First-principles data

r2SCAN predicts that Nᵢ in trigonal CTa₂ (P3̄m1) (most favorable position, N surrounded by 6 Ta and 2 C atoms) has a d_min(N-Ta) of 2.16 angstrom, a d_min(N-C) of 2.61 angstrom and a N offset from the nearest ideal Ta position of 2.17 angstrom.